Calculated properties

rSCAN predicts that GaCoMn2 in F-43m has a volume of 12.7 Å³ per atom.

PET-OMAD-S (machine-learned potential) gives Ca4Ir2PdPtZn2 in Cm a transverse speed of sound in a polycrystal of 2.144 km/s and an elastic Debye temperature of 263.0 K.

DFT (PBEsol) predicts that CuIrNb2 in P4/mmm (remark: doubtful) has a mean Fermi velocity of 4.227 10⁵ m/s.

r2SCAN+D3(BJ)-ATM predicts that HgCd3Se2STe in Cm has an energy of formation of -0.58 eV per atom.

SevenNet-l3i5 (machine-learned potential) gives Li2SiSe3 in Cc an energy of formation of -0.87 eV per atom.

PET-OMat-S (machine-learned potential) predicts that Ti4C in I41/amd has a volume of 14.4 Å³ per atom.

TASK predicts that Mg2SrAs2 in P-3m1 (uniaxial ε_[0001] = +4.5%, ε⊥ = 0) has a calculated smallest direct gap of 3.118 eV.

PBEsol+D3(BJ) predicts that InSiCN in P3m1 has a hole mass (harmonic mean over directions) of 0.524 m_e.

AM05 gives Ca2Ba2SiGeS8 in Pm a calculated band gap of 2.51 eV.

r2SCAN meta-GGA gives PtGe2 in Fm-3m a lowest optical phonon at the zone centre (negative if imaginary) of 162.6 cm⁻¹.

DFT (PBEsol) gives ZnTe in F-43m (+3% shear strain between [110] and [001]) (remark: doubtful) a static permittivity of 11.5. When unstrained ZnTe (zincblende, F-43m) is measured, the static permittivity is 10.1 (single crystal, clamped).

DFT-LDA gives SnO in P213 a calculated band gap of 2.08 eV. As measured, SnO (P4/nmm) has a band gap of 0.7 eV (indirect, approximate).

r2SCAN+rVV10 gives ordered Sn0.25Ge0.75O in P1 (biaxial ε∥ = +2.25%, (001) plane) a volume of 16.9 Å³ per atom.

r2SCAN meta-GGA predicts that GaPt2Sc in P63/mmc has a lowest optical phonon at the zone centre (negative if imaginary) of 58.85 cm⁻¹.

DFT (PBEsol) predicts that ZnCd2MgSe4 in P-42m has a bulk modulus of 54 GPa.

optB86b-vdW gives RuSrBa2O6 in I4/m (remark: not the ground state) a net moment of 0.20 μB per atom.

DFT (PBEsol) predicts that NaAsS2 in Pm has a mean electron mass of 0.25 electron masses.

PET-OMAD-S (machine-learned potential) predicts that AgCd2Nb in P4/mmm has an elastic constant C44 of 67.60 GPa, a Poisson's ratio (Hill average) of 0.370, a longitudinal speed of sound in a polycrystal of 3.898 km/s, a transverse speed of sound in a polycrystal of 1.769 km/s and an elastic Debye temperature of 226.4 K.

r2SCAN meta-GGA gives Y2SiSe in P4/mmm (on the lattice of Sc2SiSe) a resistivity at 300 K of 12.2 μΩ cm.

PBEsol+DMFT gives 2H-MoTe2 in P63/mmc a largest lasting moment of a d shell in the paramagnet of 0.000 μB and a largest instantaneous moment of a d shell of 1.784 μB.

r2SCAN+D3(BJ)-ATM predicts that SnLiCsS2 in C2/m has a mean electronic relative permittivity of 4.732 and a long-wavelength refractive index (mean over directions) of 2.175.

HISS gives RhIrLa in Imma a calculated band gap of 0.00 eV.

HSEsol gives Al2Co3Nb in P4/mmm (20 GPa) a volume of 10.8 Å³ per atom.

r2SCAN+D3(BJ)+SOC predicts that Sb3InSe2S2Te2 in Cm has a calculated smallest direct gap of 0.492 eV.